Simulation summary

Crystal; Theory; Remark; Calculated gap without tail states [eV]
non-crystalline GeAsTeSe (atomic ratio Ge:As:Te:Se = 14:25:12.8:48.2); HSE; a learned potential made the glass; 2.06